At the r²SCAN level, SrH2BrF8 (No. 2) shows a hole effective mass along a direction 8° from [101] of 44 m0.

According to r2SCAN+rVV10, Na3Bi2Cl9 (P321) has a m* of holes parallel to the (001) plane of 1.8 m0 and an effective hole mass along the crystallographic c axis of 0.86 m0.

At the r2SCAN+rVV10 level, Cs11Tl6Cl29 (No. 12) shows an effective mass of holes in the b direction of 1.8 m0 and an effective hole mass along the crystallographic c axis of 6.5 m0.

At the r2SCAN+U level, Y4MgCr3O12 (No. 2) shows a hole effective mass along a direction 12° from [110] of 4.8 m0, a hole effective mass along a direction 9° from [1−10] of 5.4 m0 and an effective mass of holes at 3° to the ab-plane normal of 25 m0.

At the r²SCAN level, Li7MnN4 (No. 137) shows a m* of holes parallel to the (001) plane of 1.5 m0.

According to r²SCAN, LiGeNbO5 (No. 62) has an effective mass of holes in the b direction of 2.4 m0, an effective hole mass parallel to a of 3.2 m0 and an effective hole mass along the crystallographic c axis of 4.1 m0.

According to r²SCAN, Ca2SmTaO6 (No. 7) has an effective mass of holes at 16° to the ab-plane normal of 5.2 m0, an effective mass of holes in the b direction of 6.7 m0 and a hole eff. mass (16° from a) of 11 m0.

At the r2SCAN+rVV10 level, CaAl2Te4 (No. 125) shows a m* of holes parallel to the (001) plane of 0.45 m0 and an effective hole mass along the crystallographic c axis of 1.0 m0.